According to rigid-ion Morse (force field), ordered Mg0.5Zn0.5O (#123) has an energy of mixing ΔE_mix (reference states: MgO and ZnO, both in space group Fm-3m) of 3.407 meV per atom.
At the WC level, ordered Mg0.25Zn0.75O (#221) shows an energy of mixing ΔE_mix (reference states: MgO and ZnO, both in space group Fm-3m) of -11.24 meV per atom.
At the revPBE level, Mg3ZnO4 (Pm-3m) shows an energy of mixing ΔE_mix (reference states: MgO and ZnO, both in space group Fm-3m) of -4.191 meV per atom.